An O atom (neighbours Ga at 1.79 Å (which has 4 O), Zn at 1.95 Å (5 O), Zn at 1.96 Å (4 O)) in amorphous InGaZnO4 (cooled at 270 K/ps) (defect-free, quenched sample 7, 1 eV broadening, energy scale calibrated to ZnO's measured peak) was studied in r2SCAN with half a core hole (remark: such values missed their lab check; a learned potential made the glass), where its E_onset (O K-edge, σ = 0.25 Mb) equals 532.09 eV, its spectral centroid Ec of the oxygen K-edge absorption in the range 528 to 548 eV equals 538.75 eV and its O K-edge XAS peak position (only peak) equals 536.5 eV.